First-principles data

Q: What does HSE give for an O vacancy in amorphous In-Zn oxide (In:Zn = 1:1) (162-atom sample no. 4, Fermi level at the conduction band minimum, against ½O2) (remark: a learned potential made the glass; not checked against measurements; the highest saddle's energy is only estimated)?
A: The sum of the lowest formation energy and the long-range migration barrier, charge +2 is 2.76 eV.